Simulation summary

r2SCAN with HSE06 band edges predicts that a La substitutional on Sr (La_Sr) in orthorhombic perovskite SZO [Pnma, no. 62] (growth conditions giving the lowest defect formation energy) (remark: further charges may be stable) has a formation energy with the Fermi level at midgap of -2.02 eV. r2SCAN+rVV10 with HSE06 band edges gives an O substitutional on Bi (O_Bi) in SrCa2BiN [P4/mmm, no. 123] (growth conditions giving the lowest defect formation energy) a formation energy with the Fermi level at midgap of 2.16 eV. r2SCAN+rVV10 with HSE06 band edges predicts that a K substitutional on Ba (K_Ba) in LiBaAs [P-6m2, no. 187] (growth conditions giving the lowest defect formation energy) has a formation energy with the Fermi level at midgap of 0.61 eV. r2SCAN with HSE06 band edges predicts that N on O's site in Ga3AlO6 [P-1] (site 2i at 0.45 0.35 0.94, in the growth that favours it most) (remark: further charges may be stable) has a formation energy with the Fermi level at midgap of 2.67 eV. r2SCAN+rVV10 with HSE06 band edges predicts that an Al substitutional on Sn (Al_Sn) in AgCuCdSnSe4 [I-4, no. 82] (growth conditions giving the lowest defect formation energy) has a formation energy with the Fermi level at midgap of 0.45 eV. r2SCAN with HSE06 band edges gives a Zr substitutional on Si (Zr_Si) in disilicon dinitride oxide [Cmc2_1, no. 36] (growth conditions giving the lowest defect formation energy) a formation energy with the Fermi level at midgap of 2.50 eV. r2SCAN+rVV10 with HSE06 band edges predicts that interstitial Se in Mg3ZnSe4 [P-43m] (in the growth that favours it most) has a formation energy with the Fermi level at midgap of 1.51 eV. r2SCAN with HSE06 band edges predicts that As on Se's site in RuSe2 [Pa-3] (in the growth that favours it most) has a formation energy with the Fermi level at midgap of 1.06 eV. r2SCAN with HSE06 band edges predicts that a vacant C site (Va_C) in Al5C3N [P6_3mc, no. 186] (Wyckoff position 2b at (1/3, 2/3, 0.98), growth conditions that minimize the defect formation energy) (remark: further charges may be stable) has a formation energy with the Fermi level at midgap of 0.92 eV. r2SCAN with HSE06 band edges predicts that the Se self-interstitial (Se_i) in ordered Cd0.2Zn0.8Se [I-4m2, no. 119] (growth conditions giving the lowest defect formation energy) has a formation energy with the Fermi level at midgap of 1.62 eV. r2SCAN with HSE06 band edges predicts that the O self-interstitial (O_i) in strontium nitrate [Pa-3, no. 205] (chemical potential limit: equilibrium with host decomposition phases) has a formation energy with the Fermi level at midgap of 2.95 eV. r2SCAN+rVV10 with HSE06 band edges gives a Sr-on-Ca antisite defect (Sr_Ca) in SrCa2Te3 [Immm, no. 71] (growth conditions giving the lowest defect formation energy) a formation energy with the Fermi level at midgap of 0.05 eV. r2SCAN with HSE06 band edges predicts that Al in an interstitial position (Al_i) in anatase titanium dioxide (growth conditions giving the lowest defect formation energy) (remark: further charges may be stable) has a formation energy with the Fermi level at midgap of -4.54 eV. r2SCAN+rVV10 with HSE06 band edges predicts that N on O's site in Bi6WO12 [R-3] (site 18f at 0.04 0.17 0.88, in the growth that favours it most) has a formation energy with the Fermi level at midgap of 2.37 eV. r2SCAN with HSE06 band edges predicts that the Si self-interstitial (Si_i) in silicon (growth conditions giving the lowest defect formation energy) (remark: further charges may be stable) has a formation energy with the Fermi level at midgap of 3.86 eV. r2SCAN with HSE06 band edges gives the O self-interstitial (O_i) in dicalcium aluminate [Ima2, no. 46] (growth conditions giving the lowest defect formation energy) (remark: further charges may be stable) a formation energy with the Fermi level at midgap of -0.45 eV. r2SCAN with HSE06 band edges predicts that interstitial Li in PdF4 [Fdd2] (in equilibrium with the phases into which the crystal would decompose) (remark: further charges may be stable) has a formation energy with the Fermi level at midgap of 0.36 eV. r2SCAN+rVV10 with HSE06 band edges predicts that an In substitutional on Cd (In_Cd) in AgCuCdGeSe4 [I-4, no. 82] (growth conditions giving the lowest defect formation energy) has a formation energy with the Fermi level at midgap of 0.25 eV. r2SCAN with HSE06 band edges predicts that an Al-on-Ga antisite defect (Al_Ga) in ordered Ga0.75Al0.25P [P-43m, no. 215] (growth conditions giving the lowest defect formation energy) has a formation energy with the Fermi level at midgap of 0.00 eV. r2SCAN+rVV10 with HSE06 band edges predicts that a Mg substitutional on Cu (Mg_Cu) in I-copper tungsten sulfide (growth conditions giving the lowest defect formation energy) has a formation energy with the Fermi level at midgap of 2.28 eV. r2SCAN with HSE06 band edges gives a Ti substitutional on Al (Ti_Al) in zincblende aluminum phosphide (growth conditions giving the lowest defect formation energy) a formation energy with the Fermi level at midgap of 1.84 eV. r2SCAN with HSE06 band edges gives a P substitutional on As (P_As) in platinum diarsenide [Pa-3, no. 205] (growth conditions giving the lowest defect formation energy) a formation energy with the Fermi level at midgap of 0.17 eV. r2SCAN+rVV10 with HSE06 band edges predicts that Ge vacancy in InGeSe [R-3m] (in the growth that favours it most) has a formation energy with the Fermi level at midgap of 2.26 eV. r2SCAN+rVV10 with HSE06 band edges predicts that a Na-on-Cs antisite defect (Na_Cs) in CsNaTe [P4/nmm, no. 129] (growth conditions giving the lowest defect formation energy) has a formation energy with the Fermi level at midgap of 0.53 eV.